Simulation summary

bare α-Al2O3(0001), surface Al atom (bonded to 3 O, and to F of the adsorbate; 0.5 Å above the adsorbate-free surface's top heavy atom) beside reacted MoF6 (split into F4Mo (on Al and O) and 2 × F (on Al)), coverage 0.73 per nm² by HSE06 ΔSCF on r2SCAN+rVV10 geometries (remark: its lab check passed, but had no case like this; its calibration, in a metal, may not carry over; other products may be lower) → Al 2p3/2 XPS binding energy referred to the vacuum level of the surface before adsorption and calibrated to a single measured peak 78.41 eV